[r2SCAN+rVV10] initially clean wurtzite ZnO(10-10) surface after adsorption of 8.9 HBr molecules per nm², 1.34 nm² surface cell (remark: a rebuilt layer, which a real surface needn't reach; from a provisional projection): baseline mean ICOHP per surviving O–Zn back bond, prior to modification, surface O that goes on to bond 1 added H = -2.32 eV, bond-averaged ICOHP for intact back bonds from surface O with 1 added H to neighboring Zn, after modification = -1.88 eV